Calculated properties

Formula, Space group, System, Method, Remark, Result
Ga1 In1 O4 Zn1, No. 160, "F interstitial (Fᵢ), ordered model, q = -1, n_def = 1×10²⁰ cm⁻³, without phonon-carrier scattering", r²SCAN + T-matrix and Boltzmann transport, "this method missed its lab check on dopants that give free carriers; the defect's scattering is probably a little low; the real, disordered material conducts heat much less well", mean defect-induced phonon scattering rate at 0.5 THz 0.028 ns⁻¹; mean defect-induced phonon scattering rate at 1 THz 0.45 ns⁻¹; mean defect-induced phonon scattering rate at 1.5 THz 2.5 ns⁻¹; mean defect-induced phonon scattering rate at 2 THz 15 ns⁻¹; mean defect-induced phonon scattering rate at 3 THz 43 ns⁻¹; mean defect-induced phonon scattering rate at 4 THz 48 ns⁻¹
β-Ga2O3, C2/m, "P on O's site, threefold (two tetrahedral Ga neighbors) O site, charge -1, P relaxed off the site, no free-carrier scattering, 1e20 defects/cm³", HSE06 (partly with r²SCAN force constants) + T-matrix and Boltzmann transport, the same calculation in r2SCAN missed its lab check on dopants that give free carriers; the defect's scattering is probably a little low, mean defect-induced phonon scattering rate at 1.5 THz 12 ns⁻¹; mean defect-induced phonon scattering rate at 2 THz 82 ns⁻¹; mean defect-induced phonon scattering rate at 3 THz 120 ns⁻¹; mean defect-induced phonon scattering rate at 4 THz 110 ns⁻¹; mean defect-induced phonon scattering rate at 6 THz 97 ns⁻¹
3C-SiC, No. 216, "substitutional W on the C site (W_C), 1×10²⁰ cm⁻³ defects in the +4 charge state, W displaced on relaxation into an interstitial–vacancy-like pair, without phonon–carrier scattering", PBEsol (partly with r²SCAN force constants) + T-matrix and Boltzmann transport, the same calculation in r2SCAN missed its lab check on dopants that give free carriers; the defect's scattering is probably a little low, mean defect-induced phonon scattering rate at 2 THz 16 ns⁻¹; mean defect-induced phonon scattering rate at 3 THz 130 ns⁻¹; mean defect-induced phonon scattering rate at 4 THz 450 ns⁻¹; mean defect-induced phonon scattering rate at 6 THz 310 ns⁻¹; mean defect-induced phonon scattering rate at 8 THz 230 ns⁻¹; mean defect-induced phonon scattering rate at 12 THz 260 ns⁻¹
m-HfO₂, -, "substitutional Li on the Hf site (Li_Hf), q = -3, defect density 1×10²⁰ cm⁻³, without phonon-carrier scattering", PBEsol (partly with r²SCAN force constants) + T-matrix and Boltzmann transport, "the same calculation in r2SCAN missed its lab check on dopants that give free carriers; the defect's scattering is probably a little low; the host's anharmonic force constants fit less well than usual; rough, as an atom is too loosely held to be harmonic", mean defect-induced phonon scattering rate at 1.5 THz 17 ns⁻¹; mean defect-induced phonon scattering rate at 2 THz 56 ns⁻¹; mean defect-induced phonon scattering rate at 3 THz 100 ns⁻¹; mean defect-induced phonon scattering rate at 4 THz 100 ns⁻¹; mean defect-induced phonon scattering rate at 6 THz 120 ns⁻¹; mean defect-induced phonon scattering rate at 8 THz 130 ns⁻¹